Simulation summary

r2SCAN+rVV10 run on Pb₃₁RuSe₃₂ in Fmm2 finished: D_calc = 8.21 g/cm3, E_compound − E_competing phases = 40 meV/atom, cohesive energy per atom = 3.58 eV atom⁻¹